DFT results

Task: estimate the PBEsol result for cubic Ni2CoGe in F-43m, cubic.
Answer: formation energy per atom -0.18 eV atom⁻¹

Q: What does PET-OMat-S (machine-learned potential) give for orthorhombic TiRu6Al5 in Cmmm, orthorhombic?
A: The formation energy per atom is -0.67 eV atom⁻¹.

Q: What does SevenNet-l3i5 (machine-learned potential) give for tetragonal CuInOTe in P4/nmm, tetragonal?
A: The formation energy per atom is -0.64 eV atom⁻¹.

Q: What does r2SCAN give for BaRhAsO6 in P-31c?
A: The formation energy per atom is -1.67 eV atom⁻¹.

Q: What does LDA give for BaRh3Zn2 in P6/mmm?
A: The formation energy per atom is -0.28 eV atom⁻¹.

Measurements on Na3SbO4 (phase not stated) find a formation enthalpy of -352 kcal/mol (298 K).
Task: estimate the r2SCAN result for cubic Na3SbO4 in I-43m, cubic.
Answer: formation energy per atom -1.67 eV atom⁻¹

Task: estimate the HSE06 result for triclinic CsRb3Cd4O2S4 in P1, triclinic (remark: doubtful: it includes the strain energy of another functional's geometry).
Answer: formation energy per atom -1.05 eV atom⁻¹

Q: What does r2SCAN+rVV10 give for tetragonal Ge2Sn3ZnO6 in P4mm, tetragonal?
A: The formation energy per atom is -1.25 eV atom⁻¹.

Task: estimate the PBEsol result for rhombohedral Ti2CoRuSi2 in R3m, rhombohedral.
Answer: formation energy per atom -0.39 eV atom⁻¹

Q: What does HSE06 give for trigonal Pt2Ni3Ge4 in P3m1, trigonal?
A: The formation energy per atom is -0.38 eV atom⁻¹.

Task: estimate the PBEsol result for monoclinic BaSiN2O8 in C2/m, monoclinic.
Answer: formation energy per atom -1.18 eV atom⁻¹

Q: What does r2SCAN+D3(BJ)-ATM give for MoW3Te8 in P-1 (remark: doubtful: it includes the strain energy of another functional's geometry)?
A: The formation energy per atom is -0.16 eV atom⁻¹.

Task: estimate the r2SCAN result for tetragonal Sc5Au3 in P4/mmm, tetragonal.
Answer: formation energy per atom -0.63 eV atom⁻¹

Q: What does LDA give for orthorhombic Ti2MoN3 in Immm, orthorhombic?
A: The formation energy per atom is -1.90 eV atom⁻¹.

Q: What does r2SCAN give for orthorhombic Ti3Ag3Au in Amm2, orthorhombic (remark: doubtful: it includes the strain energy of another functional's geometry)?
A: The formation energy per atom is -0.13 eV atom⁻¹.

Task: estimate the PET-OMat-S (machine-learned potential) result for tetragonal Mg4ZrTaFe2Rh8 in I4/mmm, tetragonal.
Answer: formation energy per atom -0.49 eV atom⁻¹